Simulation summary

compound, case, method, remark, result
Ni(CH2CHCH2)Cp adsorbed on Ni/Si-terminated NiSi(111) precovered with 1.9 (Cp) per nm², in-plane cell area 1.54 nm², rev-vdW-DF2, this method missed its lab check on clean surfaces; the clean surface's cell may differ in width, adsorption energy difference from the bare surface (positive if weaker) -0.05 eV
regular arsenic-arsenic bond near the interface of Al2O3 with the arsenic-terminated (001) face of In0.5Ga0.5As, "1.2 Å into the In0.5Ga0.5As from interface 1, the upper As-terminated (001) face of In0.5Ga0.5As against Al2O3, total charge 0, reaction: among the atoms of As-As + HCl, a step that breaks As-As and As-H and forms As-As and As-H", RPBE + transition-state theory with a kT/h prefactor, one path at one site in one model; a more direct path may be much lower; not checked against measurements, "log10 of the zero-point-energy-corrected forward reaction frequency in Hz (s⁻¹) at 125 °C -4.8; log10 of the zero-point-energy-corrected forward reaction frequency in Hz (s⁻¹) at 400 °C 2.7; log10(k_reverse [s⁻¹]) at 125 °C, incl. ZPE -14.0; log10(k_reverse [s⁻¹]) at 400 °C, incl. ZPE -2.8"